DFT results

Experimentally, VO2 (P21/c) has a work function of 4.81 eV. According to r²SCAN, the (0001) surface plane of vanadium dioxide (VO2) (P-3m1, No. 164) has a work function of 6.7 eV.
At the r²SCAN level, the (111) surface plane of tantalum germanide (Ta3Ge) (Cmcm, No. 63) shows a work function of 3.6 eV.
At the r²SCAN level, the (101) surface plane of yttrium zirconium nitride (Y2Zr2N3) (C2/m, No. 12) shows a work function of 2.3 eV.
At the r²SCAN+rVV10 level, the (111) surface plane of strontium titanium tantalum oxide (Sr2TiTaO6) (Fm-3m, No. 225) shows a work function of 3.2 eV.
At the r²SCAN level, the (210) surface of Ba2ZrNbO6 (Fm-3m) shows a work function of 1.6 eV.
At the r²SCAN level, the (101) surface plane of Ta-Ga-Sn compound Ta5GaSn2 (I4/mcm, No. 140) shows a work function of 4.4 eV.
According to r²SCAN, Ti2WB2C2(10-17) surface (R-3m, No. 166) has a work function of 4.1 eV.
At the r²SCAN+rVV10 level, Ga4GeN5(120) surface (I-4, No. 82) shows a work function of 4.5 eV.
According to r²SCAN, rock-salt chromium nitride(001) surface (Fm-3m, No. 225) has a work function of 3.6 eV.
According to r²SCAN, the (221) surface of LuPb3 (Pm-3m) has a work function of 3.8 eV.
At the PBEsol level, the (001) surface plane of Li-Hf-Pt-Ag compound Li2HfPt2Ag (P4/mmm, No. 123) shows a work function of 3.9 eV.
At the r²SCAN level, the (111) surface plane of purple plague (AuAl2) shows a work function of 4.5 eV.